| Crystal | Symmetry | System | Functional | Remark | Result |
|---|---|---|---|---|---|
| KScSiO$_4$ | P6$_3$, hexagonal | - | r²SCAN | - | mean electron mass 0.55 m_e |
| Ga$_2$NI | P-6m2, hexagonal | - | r²SCAN+rVV10 | - | density of states within about 0.2 eV of the Fermi level 0.154 states/eV per atom |
| Li$_2$F | P-3m1, trigonal | +0.8% axial strain in the [11-20] direction | GGA-PBEsol | doubtful | density of states within about 0.2 eV of the Fermi level 0.135 states/eV per atom |
| Ca$_2$Sc$_2$CAs$_2$ | P-6m2, hexagonal | +1.2% axial strain in the [0001] direction | r²SCAN | - | lowest optical phonon at the zone centre (negative if imaginary) 75.85 cm⁻¹ |
| SnPtS$_3$Se | - | 2D sheet | GGA-PBEsol | doubtful | ionization energy 6.2 eV |
| YbNi$_2$SiGe | I4mm, tetragonal | shear strain of +4.5% between the [100] and [001] directions | r²SCAN | - | density of states within about 0.2 eV of the Fermi level 0.580 states/eV per atom |
| PbCdSSe | R3m, rhombohedral | at 4 GPa | PET-OMat-S (machine-learned potential) | without LO-TO splitting | top optical phonon 222 cm-1 |
| W$_2$Ta$_2$S$_3$Se$_5$ | P3m1, trigonal | - | PBE+D3(BJ) | - | density of states within about 0.4 eV of the Fermi level 0.358 states/eV per atom |
| Si$_6$C$_5$Ge | P3m1, trigonal | at 4.5 GPa | PET-OMat-S (machine-learned potential) | - | volume 12 Å³/atom |
| NbSiC2 | P63mc | - | GGA-PBE | - | energy of formation 0.1 eV/atom |
| Ni$_3$Sb | P6$_3$/mmc, hexagonal | - | GGA-PBEsol | - | density 9.936 g/cm³; mean distance to the nearest neighbour 2.558 Å; lattice constant a 5.223 Å; lattice constant c 4.214 Å; mean distance from the Sb site to its 12 nearest neighbours 2.613 Å |
| Ti$_5$NbC$_3$N$_3$ | Cm, monoclinic | - | MS2 | - | density of states within about 0.4 eV of the Fermi level 0.317 states/eV per atom |